First-principles data

1. isolated system of one neutral beryllium atom and one neutral titanium atom, lowest-lying electronic state obtained: scalar-relativistic r²SCAN energy difference ΔE between the second-lowest and lowest electronic configurations found at a separation of 0.1 Å 0.22 eV, energy difference ΔE between the second-lowest and lowest electronic configurations found at a separation of 0.125 Å 0.23 eV, energy difference ΔE between the second-lowest and lowest electronic configurations found at a separation of 0.2 Å 0.24 eV, energy difference ΔE between the second-lowest and lowest electronic configurations found at a separation of 0.25 Å 0.01 eV, energy difference ΔE between the second-lowest and lowest electronic configurations found at a separation of 0.3 Å 0.20 eV, energy difference ΔE between the second-lowest and lowest electronic configurations found at a separation of 0.35 Å 0.60 eV
2. phosphorus substituting for a single nickel atom 3.8 Å beneath the nickel-terminated (100) surface of delta-Ni$_2$Si, lattice constants ordered b < a < c, phosphorus displaced from the site upon relaxation: BEEF-vdW on rescaled rev-vdW-DF2 geometries (remark: the same calculation in rev-vdW-DF2 missed its lab check on pure metals; the clean slab may be magnetic) substitution energy ΔE$_{sub}$ (P source: PH$_3$ gas minus 3/2 H$_2$, Ni sink: bulk ferromagnetic Ni) 0.84 eV